Q: What does DFT-LDA give for a nanosheet of rhombohedral Bi<sub>3</sub>S<sub>4</sub> in R-3m, No. 166 (1 layer) (remark: doubtful)?
A: The WF is 5.09 eV.

Task: estimate the HSE06 hybrid DFT result for monoclinic YAgS<sub>2</sub> in P2/m, No. 10.
Answer: calculated widest band gap in the vicinity of the Fermi level 2.807 eV and calculated HOMO-LUMO energy gap ΔE<sub>HL</sub> 2.807 eV

Task: estimate the rMS-RPBEl result for the point defect Cd<sub>Yb</sub><sup>0</sup> in cubic YbCu<sub>4</sub>Cd in F-43m, No. 216 (24-atom cell) (remark: doubtful).
Answer: electronic DOS in a window of about ±0.4 eV centered on the Fermi energy 0.412 states/eV per atom

Q: What does r2SCAN+rVV10 give for Ba substituting for Cs (8-fold site) in Cs3MnH5 in I4/mcm (1 in 12)?
A: The M<sub>tot</sub> per cell is 19 μ_B and the largest single-site spin moment (m<sub>max</sub>) is 3.660 μ_B.

Q: What does HSE06 hybrid DFT give for the (11-20) surface of MgYAu4Zn2 in R-3m (4.5 Å film)?
A: The WF is 4.01 eV.

Q: What does r2SCAN meta-GGA give for the point defect N<sub>O</sub> (4-fold site) in orthorhombic gadolinium chromite (1 in 24) (remark: not the ground state)?
A: The M<sub>tot</sub> per cell is 79 μ_B and the largest single-site spin moment (m<sub>max</sub>) is 6.941 μ_B.

Task: estimate the BEEF-vdW result for the point defect Sn<sub>Nb</sub> in rhombohedral Zr<sub>2</sub>Nb<sub>3</sub>Fe in R-3m, No. 166 (1 in 12).
Answer: electronic DOS in a window of about ±0.4 eV centered on the Fermi energy 0.909 states/eV per atom

Q: What does r2SCAN+rVV10 give for Sc3RhGaAl2Sn2 in Amm2?
A: The average volume per atom is 19.2 Å³ per atom.

Q: What does WC give for an orthorhombic cobalt phosphoselenide(001) slab in Pbca, No. 61 (16.6 Å film)?
A: The electron affinity (EA) is 4.50 eV.

Task: estimate the PET-OMat-S (machine-learned potential) result for Rh4CoNi4 in I4/mmm.
Answer: G<sub>H</sub> 100.7 GPa, E<sub>VRH</sub> 257.9 GPa, stiffness matrix element C11 371.1 GPa, stiffness matrix element C12 71.52 GPa, stiffness matrix element C13 148.2 GPa and stiffness matrix element C33 291.1 GPa

Q: What does MACE-MPA-0 (machine-learned potential) give for monoclinic VAu<sub>5</sub> in P2/m, No. 10?
A: The average volume per atom is 17.6 Å³ per atom.

Task: estimate the DFT (PBEsol) result for the point defect Co<sub>Ta</sub> in tetragonal TaMoN in P4/nmm, No. 129 (1 in 8).
Answer: electronic DOS in a window of about ±0.4 eV centered on the Fermi energy 0.391 states/eV per atom, spin polarisation in the vicinity of the Fermi level -12.97 %, M<sub>tot</sub> per cell 2.952 μ_B and largest single-site spin moment (m<sub>max</sub>) 2.075 μ_B

Task: estimate the WC result for a rhombohedral Pb<sub>4</sub>SnS<sub>4</sub>Te(11-20) slab in R3m, No. 160 (8.5 Å film).
Answer: ionization potential (IP) 4.43 eV

Q: What does HISS give for tetragonal CaRhSiN in P4/nmm, No. 129?
A: The electronic DOS in a window of about ±0.4 eV centered on the Fermi energy is 0.128 states/eV per atom.

Q: What does MACE-MPA-0+D3(BJ) (machine-learned potential) give for a neutral Sb vacancy (site 3 of 4) in Bi2Sb4S2Te7 in P3m1 (45-atom cell, from the pure elements)?
A: The defect formation energy is 1.11 eV.

Task: estimate the DFT-LDA result for a nanosheet of monoclinic InSb<sub>5</sub>Se<sub>4</sub>Te<sub>5</sub> in Cm, No. 8 (2 layers) (remark: doubtful).
Answer: electron affinity (EA) 4.45 eV

Q: What does r2SCAN meta-GGA give for a (010) slab of MgCd<sub>4</sub>Se<sub>5</sub> (about 9 Å thick ({110} on the underlying cubic axes), with Te for the outermost Se)?
A: The electron affinity (EA) is 3.72 eV.

Q: What does PET-OMat-S (machine-learned potential) give for Ba2TiSnO6 in Fm-3m?
A: The Debye temperature Θ<sub>D</sub> from the average sound velocity is 512.9 K.

Q: What does DFT (PBEsol) give for the point defect V<sub>N</sub><sup>0</sup> in hexagonal Ca<sub>2</sub>NI in P6<sub>3</sub>/mmc, No. 194 (32-atom cell) (remark: doubtful)?
A: The M<sub>tot</sub> per cell is 0.333 μ_B and the largest single-site spin moment (m<sub>max</sub>) is 0.013 μ_B.

Task: estimate the DFT (PBEsol) result for hexagonal ZnWN<sub>2</sub> in P6<sub>3</sub>/mmc, No. 194.
Answer: average volume per atom 9.7 Å³ per atom

Task: estimate the HSE06 hybrid DFT result for rhombohedral Ba<sub>3</sub>MoO<sub>6</sub> in R-3, No. 148.
Answer: a-axis length 10.27 Å and c 11.98 Å

Task: estimate the HSE06 hybrid DFT result for tetragonal DyCuAs<sub>2</sub> in P4/nmm, No. 129.
Answer: calculated band-gap energy 0.00 eV

Q: What does HSE06 hybrid DFT give for the point defect Mo<sub>Nb</sub> (site 2 of 2) in monoclinic Ti<sub>5</sub>Nb<sub>3</sub>CN<sub>7</sub> in Cm, No. 8 (1 in 6)?
A: The electronic DOS in a window of about ±0.4 eV centered on the Fermi energy is 0.283 states/eV per atom.

Task: estimate the SOGGA result for a monoclinic La<sub>3</sub>Pd<sub>2</sub>Sn<sub>4</sub>(010) slab in C2/m, No. 12 (9.4 Å film).
Answer: electronic DOS in a window of about ±0.2 eV centered on the Fermi energy 0.688 states/eV per atom